Calculations on InGaZnO4 (R3m) containing 1.4×10²¹ cm⁻³ of Sc_Zn defects (11.1% of Zn sites) (Ga and Zn in separate layers, periodic neutral dopants, undoped r2SCAN lattice, site symmetry m) with r2SCAN (remark: not checked against measurements; the cell's shape limits the site symmetry) yield an avg. NN bond length at the Sc atom of 2.009 Å, a minimum nearest-neighbor bond length d_min of Sc of 2.008 Å, a d_max(Sc–NN) of 2.011 Å, a Sc off-center displacement of 0.07 Å and an average distance from the original host atom to its nearest neighbors before substitution of 1.987 Å.